Within r2SCAN+rVV10, trigonal HgYBr₃ (space group P3̄) (gap: HSE06, wavelength: 589, thickness: 500) is found to have a calculated Kane energy EP of the lowest direct interband transition of 0.04 eV.